First-principles data

wurtzite ZnO with Cd on 8.33% of the cation sites ((0001) film at +3% biaxial strain, one quasi-random Zn44Cd4O48 cell, lowest unconstrained path found for polarization reversal in 48 formula units) was studied in r2SCAN+rVV10, where its volume per cation site at the transition state equals 24.60 Å3, its axial ratio c/a at the transition state equals 1.505 and its computed Eg (at the transition state) equals 1.08 eV.
Within r2SCAN+rVV10, antipolar Pbca-HfO2 with 6.25% of the host cations replaced by yttrium and 3.12% by tungsten (stress-free, one quasi-random Hf29Y2WO64 cell) is found to have a V per cation of 33.13 Å3.
calcium and niobium co-doped GaN, rocksalt phase, at 25% and 12.5% of the cation sites, respectively (stress-free, one quasi-random Ga30Ca12Nb6N48 cell) was studied in r2SCAN+rVV10, where its V per cation equals 23.11 Å3.
Within r2SCAN+rVV10, polar orthorhombic (Pca21) Hf0.5Zr0.5O2 with Sc on 9.38% of the cation sites and V on 9.38% of the cation sites (stress-free, one quasi-random Hf13Zr13Sc3V3O64 cell, uniform polarization reversal with oxygen crossing the cation planes, through Pbcm) is found to have a volume per cation site at the transition state of 32.13 Å3 and a computed Eg (at the transition state) of 2.04 eV.